Calculated properties

- tetragonal Pt₂Si(101) grown on cubic Ir(111): r²SCAN+rVV10 work of separation (WoS) 3.21 J/m2, minimum distance across the interface d_min 2.53 Å, contact potential difference Φ(Pt₂Si) − Φ(Ir) -0.54 eV
- HfGe₂ contact on 3C-SiC(100): r²SCAN with HSE06 band edges (remark: this method failed its lab check) E_c − E_F at the interface 0.44 eV, E_F − E_v at the interface 1.78 eV
- P-3m1 CaMg2As2(10-11) on P-4m2 AlInP2(100) [zincblende (110)]: r²SCAN+rVV10 with HSE06 band edges VBO (CaMg₂As₂ relative to AlInP₂) 0.52 eV, CBO (CaMg₂As₂ relative to AlInP₂) 0.18 eV
- orthorhombic TlF(001) covered by rhombohedral NaRhO₂(0001): r²SCAN+rVV10 with HSE06 band edges VBO (NaRhO₂ relative to TlF) 1.35 eV, CBO (NaRhO₂ relative to TlF) 1.10 eV
- CuHf on top of a-HfO₂: r²SCAN with HSE06 band edges (remark: a learned potential made the glass; doubtful) E_F − E_v at the interface 4.34 eV
- trigonal SnS₂(0001) grown on cubic SrO(100): r²SCAN+rVV10 work of separation (WoS) 0.40 J/m2, minimum distance across the interface d_min 3.24 Å, potential step due to the interface dipole 1.15 eV
- Ga contact on Si(111): r2SCAN interface energy per unit area 0.67 J/m2
- orthorhombic Cu₂SnTe₃(010) contact to tetragonal InGaSb₂(112) [zincblende (110)]: r²SCAN+rVV10 with HSE06 band edges (remark: this method failed a lab check: a barrier's change between two metals on one substrate) E_c − E_F at the interface 0.33 eV, E_F − E_v at the interface -0.22 eV
- NiSi₂(110) covered by V(110): r²SCAN+rVV10 metal–substrate distance 1.99 Å
- La contact on BAs(110): r²SCAN with HSE06 band edges (remark: this method failed a lab check: a barrier's change between two contacts on one III–V crystal; this method failed a lab check: a barrier's change between two nitrides or other such compounds on Si or Ge) E_c − E_F at the interface 1.44 eV, E_F − E_v at the interface 0.32 eV
- B3 BeTe(100) grown on tetragonal ZnSnP₂(100), lattice match 2: r²SCAN+rVV10 interfacial separation energy per unit area 1.84 J/m2, closest atomic contact across the interface 2.18 Å, interface dipole barrier 0.61 eV
- largely disordered PtZr on top of a-ZrO₂, with 7 interfacial O atoms per nm²: r2SCAN (remark: a learned potential made the glass; this method failed its lab check) WF_eff 3.922 eV